First-principles data

Compound, Theory, Remark, Cu monovacancy formation energy [eV], Energy of formation of a Cu self-interstitial [eV]
Cu self-diffusion along the Σ19 (331)[1-10] symmetric tilt grain boundary in fcc Cu, DFT (PBEsol), the same calculation in r2SCAN missed its lab check, 0.90, 0.81